Simulation summary

| compound | space group | method | result |
|---|---|---|---|
| ordered Sr2InZn3Sn1.5Ge2.5 | Fmm2 | HSE06 | volume 23.5 Å³ per atom |
| BaAu2SnSeS3 | P1 | r2SCAN | hole mass (harmonic mean over directions) 0.508 m_e |